| Compound | Symmetry | Functional | Remark | Result |
|---|---|---|---|---|
| Sr2Ta2Mo2O13 | Fmm2 | r²SCAN | - | density 6.20 g/cc; energy above the convex hull of competing phases 115 meV atom⁻¹; cohesive energy (E_coh) 6.34 eV per atom |
| RbKSe | F-43m | G0W0 with the Bethe-Salpeter equation (from r2SCAN) | estimated for the indirect exciton, with the direct one at 3.51 eV | calculated optical energy gap from BSE on top of G0W0 3.30 eV |
| Nb7Hf2B2C9 | Cmmm | r²SCAN | - | E_form -0.67 eV per atom |
| CuNiCe | Pnma | r²SCAN | - | energy gain of the FM state over the most stable alternative spin configuration 5.9 meV per magnetic atom |